Ti3PdPt2Zn2Al (Amm2) was studied in r2SCAN meta-GGA, where its elastic stiffness C44 equals 82.0 GPa, its elastic stiffness C55 equals 67.4 GPa and its elastic stiffness C66 equals 71.0 GPa.